Calculations on 6R-CaSi<sub>2</sub> in R-3m with r2SCAN + Boltzmann transport (remark: this method missed its lab check) yield a phonon-limited resistivity at 673 K (along a) of 66.6 μΩ cm, a phonon-limited resistivity at 673 K (along c) of 73.5 μΩ cm and a phonon-limited resistivity at 673 K (averaged over directions) of 68.8 μΩ cm. Calculations on an extra Cu atom in amorphous ZrO2 (charge +2, Fermi level at mid-gap, mean over cells' lowest sites) with PBEsol on r2SCAN geometries (remark: not checked against measurements; a learned potential made the glass) yield a solution energy (against bulk Cu) of 0.96 eV and a solution energy (against a free Cu atom) of -3.11 eV. With LAK + Landauer transport, we obtain for the fcc Cu(111) / bcc Mo(110) junction (listed from the bottom up, matched at 10:8 surface cells, strained by up to 0.9%, each crystal's close-packed rows turned from the last one's by 6°) (remark: the same calculation in r2SCAN missed its lab check; an idealized interface) a specific resistance of 1.53 fΩ m², a mean electron reflection probability of 63.1 % and a Landauer conductance per area of 0.4110 ×10¹⁵ S/m². With r2SCAN ΔSCF on HSE06 geometries, we obtain for an O atom (bonded to 2 Si at 1.66 to 1.68 Å and 1 Hf at 2.71 Å; 2.3 Å into the amorphous SiO2 from the SiO2/HfO2 interface nearest the channel's upper face) in a stack of HfO2/nitrided SiO2 on Si(001) (remark: atoms' shifts narrowly missed their lab check; one small model of the interface) a core-level O 1s binding-energy shift (relative to the mean line inside the amorphous SiO2 on the channel's upper face) of 0.19 eV. Calculations on an Au interstitial (Au<sub>i</sub>) in alpha-Al<sub>2</sub>O<sub>3</sub> (μ<sub>tot</sub>(q = +1) = 0 μB, μ<sub>tot</sub>(q = 0) = 1 μB, q = +1 in a metastable atomic configuration) with r²SCAN (remark: one charge is never the lowest (negative U); such values missed their lab check) yield an emission width at 0 K (electron capture at charge +1) of 0.61 eV and an emission width at 0 K (hole capture at charge 0) of 0.59 eV. With PBE0-D3(BJ), we obtain for gaseous NBr2 a N-Br distance (centre to ligand) of 1.841 Å, an intrinsic atomic orbital charge on the central N of -0.41 e and a Bader charge on the central N of -0.42 e. With r2SCAN ΔSCF, we obtain for an O atom (of a hydroxyl; neighbours Ga at 1.86 Å (which has 4 O), Zn at 1.93 Å (4 O); H at 0.994 Å; 0.99 Å from the defect) at interstitial H (charge -1; as a hydroxyl; nearest metals Ga at 2.4 Å, Zn at 2.6 Å, In at 2.8 Å, In at 2.9 Å and Ga at 3.2 Å) in amorphous InGaZnO_x (In/Ga/Zn molar ratio 1/4/1) (remark: a learned potential made the glass; metals trap two of the electrons, and in HSE06 such forms are almost never as stable as charge +1; without the cell's charged background, about 0.2 eV higher per unit of positive charge) a core-level O 1s binding-energy shift (relative to its element's mean in the defect-free film) of 0.80 eV. Calculations on the reaction Ru(cyclo[C(CH(CH3)2)CHCHC(CH2)CHCH])(tmm)* → Ru(tmm)* + cyclo[C(CH(CH3)2)CHCHC(CH2)CHCH]* on Ru(0001) (tmm: trimethylenemethane) with rev-vdW-DF2 (remark: close to its periodic image, so may depend on the cell's size; the barrier may be too low, as DFT didn't follow the whole path) yield a Ru-C distance in the transition state (breaking bond) of 3.27 Å, a magnitude of the transition state's imaginary frequency (rigid slab) of 53 cm-1, a net Bader charge on the adsorbate in the transition state of -0.89 e and a zero-point correction to the forward barrier of 0.11 eV. Calculations on C_N at the 180° (10-10) domain wall in wurtzite AlN (zigzag inversion domain boundary (IDB*), charge state q = -1, one defect per 93 Å² of wall) with HSE06 on r2SCAN+rVV10 geometries (remark: not checked against measurements; uncorrected for its images' field, which can attract the wall) yield a binding energy to the wall (positive if they attract) of 0.031 eV and a size of its energy difference between the two domains of 0.000 eV. With PBE0-D3(BJ)//ωB97X-D3(BJ), we obtain for the gas-phase ion-pair formation e⁻ + WPhCl5 → WCl5⁻ + Ph⁺ + e⁻ (remark: not checked against measurements) a thermochemical threshold energy at 0 K of 6.40 eV. Calculations on the reaction [C2H4O]H* + HfCl4 → [C2H4O]HfCl3* + HCl at a full inhibitor layer of ethanol (bound by EtOH → C2H5O* + ½ H2; 4.2 per nm²) on bare Pt(111) (1.67 nm² cell, gas at 10 Pa) with transition-state theory on rev-vdW-DF2//r2SCAN+rVV10 (remark: not checked against measurements; from a constrained structure, not a true saddle; the reference layer relaxed to a lower form; with estimated vibrations) yield a log10 of the net rate per site in s⁻¹, ignoring competing reactions (150 °C) of -0.1, a log10 of the net rate per site in s⁻¹, ignoring competing reactions (250 °C) of 0.6 and a log10 of the net rate per site in s⁻¹, ignoring competing reactions (350 °C) of 0.5. With LDA, we obtain for polar Pca2₁ Hf<sub>0.5</sub>Zr<sub>0.5</sub>O<sub>2</sub> containing Ga on 12.5% of cation sites together with compensating O-site vacancies on 3.12% of O sites (biaxially strained (0%) (111) film, one Hf<sub>14</sub>Zr<sub>14</sub>Ga<sub>4</sub>O<sub>62</sub> special quasi-random supercell, monodomain state, direction 1 the long axis and direction 3 the polar axis, with P measured from fluorite) (remark: not checked against measurements) a piezoelectric constant e33 of -1.48 C/m², a piezoelectric constant e31 of -1.15 C/m², a piezoelectric constant e32 of -1.77 C/m², a piezoelectric constant e15 of -0.07 C/m² and a piezoelectric constant e24 of 0.73 C/m².